First-principles data

1. Ge substituting for Al at the Σ3 (111)[1-10] symmetric tilt grain boundary in CsCl-type RuAl, one solute atom per 0.62 nm²: r2SCAN (remark: not checked against measurements; the fracture surfaces are metastable) change in Griffith work of interfacial separation per solute atom (Rice-Wang, negative if embrittling), solute at the energetically preferred site on either fracture surface -0.72 eV, ΔW_sep (solute at its lowest-energy fracture-surface site) -0.19 J/m^2, free-surface segregation energy ΔE_seg^FS in RuAl, relative to the solute on a substitutional bulk site, for the most stable site on either fracture surface (negative = segregation favored) -0.73 eV
2. O at the Σ13 (510)[001] symmetric tilt grain boundary in bcc W, one solute atom per 0.77 nm²: RPBE (remark: only its sign in r2SCAN was checked against measurements; the fracture surfaces are metastable) Rice-Wang ΔW_sep per solute, no solute migration to a better surface site after cleavage (< 0 embrittling) -1.86 eV
3. zirconium solute at the Σ11[1-10](113) symmetrical tilt grain boundary in face-centered cubic aluminum, one impurity atom per 0.93 nm²: r2SCAN (remark: only its sign was checked against measurements; may depend on the cell's size) change in Griffith work of interfacial separation per solute atom (Rice-Wang, negative if embrittling), solute at the energetically preferred site on either fracture surface 0.33 eV, ΔW_sep (solute at its lowest-energy fracture-surface site) 0.06 J/m^2
4. Pd at the (11-22)[1-100] symmetric tilt grain boundary of hcp Ru, one impurity atom per 0.95 nm²: r2SCAN (remark: only its sign was checked against measurements; the host has moments that may be an artifact) change in Griffith work of interfacial separation per solute atom (Rice-Wang, negative if embrittling), solute at the energetically preferred site on either fracture surface -1.00 eV, ΔW_sep (solute at its lowest-energy fracture-surface site) -0.17 J/m^2
5. Li solute atom at the Σ9 (114) symmetric tilt grain boundary about the [1-10] axis in body-centred cubic Mo, one impurity atom per 0.84 nm²: r2SCAN (remark: only its sign was checked against measurements) Rice-Wang ΔW_sep per solute, no solute migration to a better surface site after cleavage (< 0 embrittling) -1.15 eV, change in ideal work of separation per area, solute remaining where cleavage leaves it -0.22 J/m^2
6. interstitial O at the Σ5 (210)[001] symmetric tilt grain boundary in L12 Al3Sc, one impurity atom per 1.12 nm²: RPBE (remark: not checked against measurements) change in Griffith work of interfacial separation per solute atom (Rice-Wang, negative if embrittling), solute at the energetically preferred site on either fracture surface -1.02 eV
7. Co at the Mo(110)/Ti(0001) coincidence interface, one impurity atom per 1.05 nm², near-coincidence match of 15:14 surface cells, in-plane rotation 0.4°, misfit accommodated by straining the titanium 1.4% and -0.6%: r2SCAN (remark: this method missed its lab check; an idealized interface, with no sites tried inside the Ti; the partner has distorted; the host has moments that may be an artifact) Rice-Wang strengthening energy per solute atom (positive = strengthening, negative = embrittling), solute remaining on the Ti surface 1.27 eV, solute-induced change in work of separation, with the solute on the Ti side after fracture 0.19 J/m^2